| Crystal | Space group | System | Theory | Remark | Result |
|---|---|---|---|---|---|
| (110)-oriented MnRhPtAl surface | F-43m | 8.6 Å thick film | HLE17 | - | density of states within about 0.2 eV of the Fermi energy 0.509 states/eV per atom; spin polarization around the Fermi energy -5.86 %; largest local spin magnetic moment μ_spin 4.315 μB |
| Ca2IrSi | R3m | neutral iridium monovacancy, 28 atoms per supercell, pure elements as reference | DFT-r2SCAN | - | formation energy 2.3 eV |
| NbPtS2Se2 | Cm | - | PBEsol+DMFT | - | calculated electronic band gap 0.0 eV |
| (0001)-oriented Ti6Al2O surface | P-3m1 | 18.5 Å thick film | DFT-r2SCAN | - | E_surf 2.4 J/m^2 |
| Zr2MoAu | P4/mmm | - | SCAN+rVV10 | - | density of states within about 0.2 eV of the Fermi energy 0.740 states/eV per atom; average band velocity magnitude at EF 4.171 10⁵ m/s |
| TaTi2NbAl4 | I4/mmm | - | r2SCAN+SOC | doubtful: it includes the strain energy of another functional's geometry | E_form -0.4 eV per atom |
| La2Pt3NiSi4 | C222 | silicon-site germanium (site 2 of 3), 1 out of 12 | PET-OMAD-S (machine-learned potential) | - | energy of substitution 0.4 eV |
| Sr2SCl2 | C2/m | - | vdW-DF-C09 | - | volume per atom 29 A^3/atom |
| Zr2TaSiC4 | P3m1 | silicon-site phosphorus, 1 out of 4 | HSE12+SOC | - | density of states within about 0.4 eV of the Fermi energy 0.260 states/eV per atom |
| Mn2InTaO6 | R3 | S substituting for O (site 1 of 2), 1 in 24 | DFT-r2SCAN | - | lattice parameter along the a axis 5.384 angstrom; lattice parameter c 14.39 angstrom; mean distance between the dopant and its 4 nearest neighbours 2.392 angstrom; change in average atomic volume 2.772 % |
| NbPd5 | C2/m | Pt substituting for Pd (site 2 of 3), 3.33% Pt | DFT-HSE06 | - | density of states within about 0.4 eV of the Fermi energy 0.565 states/eV per atom |
| Sr2Rh5Ge4 | Fmmm | Sn substituting for Ge, 1 in 12 | PET-OMat-S (machine-learned potential) | - | energy of substitution 0.3 eV |